Al2Cl2SSe (space group P-1) by r2SCAN+D3(BJ) => calculated electronic band gap 4.08 eV
Al3P2As (space group P63mc), on the lattice of Ga3P2As by PBEsol => calculated electronic band gap 1.52 eV
CrFe2NZn (space group P4/mmm) by r2SCAN+SOC => calculated electronic band gap 0.00 eV
ordered CdI1.5Cl1.5 (space group C2), biaxial ε_∥ = +1%, (001) plane by sX-LDA => calculated electronic band gap 2.94 eV